{"formula": "amorphous In-Zn-O with In:Zn = 2:1", "case": "Zn atom (bonded to 4 O; 3.71 Å from the defect) at interstitial H (charge -1; as H on metal; nearest metals In at 1.8 Å, In at 2.0 Å, Zn at 2.9 Å, Zn at 3.1 Å and In at 3.4 Å)", "xc": "LAK on r2SCAN geometries", "remark": "such values missed their lab check; a learned potential made the glass; usually not the lowest form at this charge", "⁶⁷Zn C_Q [MHz]": 9.8}
{"formula": "amorphous Al₂O₃ on the (2̄01) surface of β-Ga₂O₃", "case": "Ga atom (bonded to 5 O at 1.83 to 2.17 Å; 3.6 Å from the defect's centre; 0.2 Å into the β-Ga2O3 from the interface) at interstitial H (charge +1; 0.5 Å into the amorphous Al2O3 from the interface) in a stack", "xc": "PBEsol ΔSCF on HSE06 geometries", "remark": "atoms' shifts narrowly missed their lab check; one small model of the interface; the glass has partly ordered", "Ga 2p CLS vs. the mean Ga 2p line in pristine β-Ga₂O₃ [eV]": 0.48, "initial-state part of the Ga 2p shift (relative to the mean line inside the β-Ga2O3 without the defect) [eV]": 0.50, "final-state (screening) part of the Ga 2p shift (relative to the mean line inside the β-Ga2O3 without the defect) [eV]": -0.02}
{"formula": "gaseous Bi(vinyl)", "case": "name: vinylbismuth", "xc": "binary-encounter-Bethe (BEB) theory on G0W0 levels//ωB97X-D3(BJ)", "remark": "not checked against measurements", "position of the maximum in the electron ionisation cross-section [eV]": 57}
{"formula": "fluorinated α-Al₂O₃(0001) with 15.3×10¹⁴ F/cm²", "case": "ligand transfer F* + B(CH3)3 → CH3* + BF(CH3)2, which hands CH3 to a top Al atom (originally bonded to 3 O and 3 F), lateral cell area of 1.37 nm²", "xc": "HSE06-D3(BJ)//r2SCAN+rVV10", "remark": "not checked against measurements; a surface atom is also pulled from its site; the product has a lower form", "reaction energy ΔE = E(separated products) − E(separated reactants) [eV]": 2.59, "desorption energy of the volatile product [eV]": 0.59}
{"formula": "TiSi₂ (titanium disilicide)", "sg": "Cmcm, no. 63", "case": "cleavage fracture on (010) planes, C49 phase in the a < c < b setting, cut between layers 1.57 Å apart, Si termination on both surfaces", "xc": "r²SCAN", "traction at a rigid opening displacement of 1.05 Å [GPa]": 20.6, "traction at a rigid opening displacement of 1.4 Å [GPa]": 11.7, "traction at a rigid opening displacement of 1.9 Å [GPa]": 4.90, "traction at a rigid opening displacement of 2.6 Å [GPa]": 1.69, "traction at a rigid opening displacement of 3.6 Å [GPa]": 0.44}
{"formula": "Ge(111):H (one H atop each top-layer Ge atom) at an added H coverage of 9.6 per nm²", "case": "lateral cell area of 1.25 nm²", "xc": "r2SCAN+rVV10", "remark": "a rebuilt layer, which a real surface needn't reach", "mean QTAIM (Bader) atomic charge in the starting surface, surface Ge subsequently bonded to 1 added H [e]": 0.12, "mean Bader charge of surface Ge bonded to 1 added H, after modification [e]": 0.43, "average initial length of the Ge–Ge back bonds left unbroken by the modification, for surface Ge atoms that bond to 1 added H [angstrom]": 2.443, "mean bond distance from surface Ge carrying 1 added H to its back-bonded Ge neighbours, intact bonds, after modification [angstrom]": 2.431}
{"formula": "amorphous In-Zn-O with In:Zn = 1:2", "case": "Zn atom (bonded to 4 O and 1 H; to 4 O without the defect; 2.12 Å from the defect) at interstitial H (charge -1; as H on metal; nearest metals Zn at 1.6 Å, In at 1.9 Å, Zn at 2.1 Å, Zn at 2.6 Å and Zn at 3.2 Å)", "xc": "r²SCAN", "remark": "not checked against measurements; a learned potential made the glass; usually not the lowest form at this charge; without the cell's charged background, about 0.2 eV higher per unit of positive charge; with the core hole its sign may differ", "initial-state Zn 1s core-level shift (CLS) from the mean Zn binding energy in the defect-free film [eV]": 0.08, "change in the atom's initial-state Zn 1s binding energy on introducing the defect [eV]": 0.04}
{"formula": "HCOOH* → HCOO* + H* on Mo(321) precovered with 3.0 (CH₃)₃CN/nm²", "case": "simulation cell of 1.67 nm² in the surface plane", "xc": "r2SCAN+rVV10//rev-vdW-DF2", "remark": "the same calculation in rev-vdW-DF2 missed its lab check on clean surfaces' barriers; the layer rearranges into a higher form than its reference, and a lower one may exist; the layer has a lower arrangement that the search missed; counts from the reactant's rearranged layer; the search may have missed a lower arrangement of the layer", "transition-state energy relative to the separately adsorbed products [eV]": 2.21}
{"formula": "reaction AlH2(dmap)* → AlH(dmap)* + H* on Al-terminated Ni2Al3(10-11)", "case": "dmap: 1-dimethylamino-2-propoxide", "xc": "RPBE//rev-vdW-DF2", "activation barrier relative to the adsorbed reactant [eV]": 0.48, "transition-state level on the energy profile, with the gas-phase reactant as zero [eV]": -0.92}
{"formula": "GaAs (gallium(III) arsenide)", "sg": "F4̄3m, no. 216", "case": "pure shear stress on the (111) plane in the [11̄0] direction", "xc": "HSE06 on r2SCAN geometries", "remark": "on a coarse k-mesh that may miss the band edges", "band gap at the r2SCAN maximum stress [eV]": 0.00}
{"formula": "Si monovacancy in the vicinity of the Si₀.₇₅Ge₀.₂₅(110)/SiO₂ interface with Si₀.₇₅Ge₀.₂₅ biaxially strained to the Si lattice parameter", "case": "distance into Si₀.₇₅Ge₀.₂₅ from interface 1: 0.8 Å, first coordination shell of 1 O and 3 Si", "xc": "HSE", "remark": "one site in one model", "net spin moment of the cell at charge +2 [μB]": 0.00, "shortest O-Si distance across the vacancy in charge state +2 [angstrom]": 1.63}
{"formula": "fluorinated monoclinic HfO₂(1̄11) surface at a F coverage of 18.3 nm⁻²", "case": "reaction Hf* + 4 F* + Htfac(g) → Hf vacancy + HfF3(tfac)(g) + HF(g) (tfac = trifluoroacetylacetonate) at a top Hf atom (originally bonded to 6 F; already out on the surface, 6.3 Å from its lattice site), reconstructed surface, 1.31 nm² cell", "xc": "HSE06-D3(BJ)//r2SCAN+rVV10", "remark": "r2SCAN+rVV10 missed its lab check on which materials etch; the surface has many rebuilt forms, and lower ones may exist; the surface is metastable, as it has a lower form", "energy change of the overall reaction per etched atom [eV]": 2.28}
{"formula": "gaseous OsBr3", "case": "name: osmium tribromide", "xc": "binary-encounter-Bethe (BEB) theory on Hartree-Fock orbitals with an ωB97M-V threshold", "remark": "not checked against measurements", "total EI cross section (10 eV) [Å²]": 0.0650}
{"formula": "Al-site Zn near the a-Al₂O₃/a-InGaZn₄O₇ interface", "case": "0.1 Å into the amorphous Al2O3 from interface 2, at a site bonded to 4 O, Fermi level at the VBM of amorphous InGaZn4O7, against hcp Zn and fcc Al", "xc": "HISS", "remark": "one site in one model; a hybrid's energy for a metal is a doubtful reference; not checked against measurements", "defect formation energy in charge state 0 [eV]": 6.60, "defect formation energy in charge state -1 [eV]": 7.90}
{"formula": "Q³ α-cristobalite SiO₂(101) surface (4.9 SiOH nm⁻²)", "case": "band of the antisymmetric C-H stretch of CH3 bonded to N (the 3rd highest in wavenumber of 3 such; one mode per cell) at the reacting site after the step Hf-O-H* + SiH(NMe2)3 → Hf-O-SiH(NMe2)2* + HNMe2 (earlier: HfCl4 binds at O-H and loses Cl as HCl, then H2O replaces the grafted group's Cl with OH, releasing HCl (three times)), lateral cell size 1.6 nm²", "xc": "GGA-PBEsol", "remark": "not checked against measurements; the product may have lower forms; rough, from few k-points", "infrared intensity per cell, sum of the two in-plane polarizations [km/mol]": 49}
{"formula": "pristine Ru(0001)", "case": "N atom (bonded to 2 C and Zr, and to Ru of the surface; one of 3 alike) of intact adsorbed Zr(NEtMe)4, adsorbate coverage of 0.63 per nm²", "xc": "RPBE ΔSCF on r2SCAN+rVV10 geometries", "remark": "its lab check passed, but had no case like this", "N 1s BE (vs. EF, one-point calibration to experiment) [eV]": 398.55}